Na₃NiOs₂O₉ (P3̄m1) | r2SCAN+U | Ni 3d PDOS at E_F (states/eV/Ni atom): 0.051 | Os 5d PDOS at E_F (states/eV/Os atom): 0.59 | O 2p PDOS at E_F (states/eV/O atom): 0.15
NaNi(CO₃)₂ (R3̄) | r2SCAN+U | Ni 3d PDOS at E_F (states/eV/Ni atom): 0.20 | C 2p PDOS at E_F (states/eV/C atom): 0.002 | O 2p PDOS at E_F (states/eV/O atom): 0.24
Sc₁₂Ni₆Ga (Im3̄) | r2SCAN | Sc 3d PDOS at E_F (states/eV/Sc atom): 0.90 | Ni 3d PDOS at E_F (states/eV/Ni atom): 0.37 | Ga 4s PDOS at E_F (states/eV/Ga atom): 0.008 | Ga 4p PDOS at E_F (states/eV/Ga atom): 0.35
Hf3RuZn2 (P4/mmm) | r2SCAN | Hf 5d PDOS at E_F (states/eV/Hf atom): 0.31 | Ru 4d PDOS at E_F (states/eV/Ru atom): 0.14 | Zn 3d PDOS at E_F (states/eV/Zn atom): 0.006
InTa₄S₈ (P6₃/mmc) | r2SCAN | In 5s PDOS at E_F (states/eV/In atom): 0.023 | In 5p PDOS at E_F (states/eV/In atom): 0.035 | Ta 5d PDOS at E_F (states/eV/Ta atom): 0.92 | S 3p PDOS at E_F (states/eV/S atom): 0.13
Ba₁₂Pt₅P (C2/m) | r2SCAN+rVV10 | Ba 5d PDOS at E_F (states/eV/Ba atom): 0.61 | Pt 5d PDOS at E_F (states/eV/Pt atom): 0.038 | P 3p PDOS at E_F (states/eV/P atom): 0.58
La₄AgGa₃ (P4/mmm) | r2SCAN | La 5d PDOS at E_F (states/eV/La atom): 0.74 | La 4f PDOS at E_F (states/eV/La atom): 0.095 | Ag 4d PDOS at E_F (states/eV/Ag atom): 0.085 | Ga 4s PDOS at E_F (states/eV/Ga atom): 0.029 | Ga 4p PDOS at E_F (states/eV/Ga atom): 0.54
SrMg₂Sn₂ (P2₁/m) | r2SCAN | Sr 4d PDOS at E_F (states/eV/Sr atom): 0.084 | Sn 5s PDOS at E_F (states/eV/Sn atom): 0.017 | Sn 5p PDOS at E_F (states/eV/Sn atom): 0.24